When TaMoS2Se2 [P2/m] is calculated with r2SCAN+D3(BJ), the near-Fermi-level density of states (DOS, window half-width ≈ 0.4 eV) is 0.472 states/eV per atom. We ran r2SCAN+SOC on Ba6Mg5Ag [Cmmm] and found that its near-Fermi-level density of states (DOS, window half-width ≈ 0.4 eV) is 0.919 states/eV per atom. When TiPt4S4Se6 [P3m1] is calculated with r2SCAN+D3(BJ), the near-Fermi-level density of states (DOS, window half-width ≈ 0.4 eV) is 0.188 states/eV per atom. When a neutral Ge-on-Si antisite in La2Ru2GeSi [P4mm] (24-atom cell) is calculated with GGA-PBEsol, the near-Fermi-level density of states (DOS, window half-width ≈ 0.4 eV) is 0.701 states/eV per atom. We ran HSE on a substitutional P impurity at the S site in AgCu2TiS4 [I-42m] (1 in 16) and found that its near-Fermi-level density of states (DOS, window half-width ≈ 0.4 eV) is 0.347 states/eV per atom. When a substitutional Al impurity at the Co site in Co2AuTe4 [I41/amd] (1 in 8) is calculated with r²SCAN, the near-Fermi-level density of states (DOS, window half-width ≈ 0.4 eV) is 0.397 states/eV per atom. When a substitutional Ga impurity at the Co site (site 2 of 3) in Ti6Co5Cu [Immm] (1 in 10) is calculated with r²SCAN, the near-Fermi-level density of states (DOS, window half-width ≈ 0.4 eV) is 0.746 states/eV per atom, the spin polarization ratio near the Fermi energy is 43.64 %, the net μ_spin per cell is 7.273 μB and the highest spin magnetic moment among all atomic sites is 1.525 μB. When a substitutional Ti impurity at the Sc site (next to 1 As, 3 P and 2 S) in Sc6As2P3S [P-1] (1 in 18) is calculated with GGA-PBEsol, the near-Fermi-level density of states (DOS, window half-width ≈ 0.4 eV) is 0.259 states/eV per atom.